Task: estimate the LDA result for Mg5Se4Te (I-4m2).
Answer: single-crystal elastic constant C13 43.81 GPa, single-crystal elastic constant C33 60.89 GPa, single-crystal elastic constant C44 21.91 GPa, ν (Hill average) 0.356, longitudinal wave velocity of the polycrystalline aggregate 4.552 km s⁻¹ and transverse acoustic velocity v<sub>T</sub> in polycrystalline form 2.154 km s⁻¹

Q: What does optB88-vdW give for a sheet of ZrWS2Se2 (remark: doubtful)?
A: The work function φ is 5.32 eV.

Q: What does r²SCAN give for O<sub>5</sub>SbTa (No. 10)?
A: The effective mass of electrons is 0.30 m0.

Task: estimate the PBE+D3(BJ) result for B<sub>2</sub>NP (No. 187).
Answer: effective mass of electrons 0.11 m0

Task: estimate the PBEsol result for C<sub>2</sub>SiW (No. 186).
Answer: single-crystal elastic constant C33 486.4 GPa and single-crystal elastic constant C44 82.60 GPa

Q: What does HSE06@PBE give for BeCl<sub>2</sub> (No. 164) (uniaxial [1-100] strain of -1.6%)?
A: The theoretical band-gap energy is 7.06 eV.

Task: estimate the PBE result for C<sub>6</sub>MoNbV<sub>4</sub> (No. 187).
Answer: net magnetization 0.17 μB per atom

Task: estimate the WC result for ScAg2 (I4/mmm) (+1.5% uniaxial strain along [110]).
Answer: theoretical band-gap energy 0.00 eV